Computed values

When Cu2Ga2SeS3 in I4/mmm is calculated with DFT (PBE) (remark: doubtful: it includes the strain energy of another functional's geometry), the energy of mixing ΔE_mix (reference states: CuGaSe2 and CuGaS2, both in space group P4/mmm) is 21.84 meV atom⁻¹.